Q: What does r²SCAN+rVV10 give for an isolated Co adatom on Al(111) with 25% Cu in the top layer (remark: a lower site may have been missed; the adatom is metastable, as it's lower once it enters or rearranges the surface; functionals disagree on its spin; the added element's arrangement is assumed)?
A: The closest Al separation at the energetically most favourable adsorption site is 2.39 Å, the height above the topmost atom of the clean surface at the most stable adsorption site is 1.76 Å and the abs(ms) of the adatom from Hirshfeld partitioning, lowest-energy adsorption site is 1.91 μB.